First-principles data

crystal  method  remark  segregation energy from the same defect in bulk WSi2 (negative if bound) [eV]
diffusion of the interstitial O along the (114)[1-10] symmetric tilt grain boundary in C11b WSi2  PBEsol  not checked against measurements  -2.45